Computed values

Calculations on SiO2 (space group No. 152) (α-quartz phase, tensile loading in the [10-11] direction, remaining stresses relaxed to zero) with DFT (r2SCAN) (remark: the indices depend on the axes' setting, which may be turned 180° about c from the usual one) yield a shortest Si–O bond length at peak stress among bonds present in the unstrained crystal of 1.6 Å and a maximum Si–O bond length at peak stress (bonds as defined in the unstrained crystal) of 1.92 Å.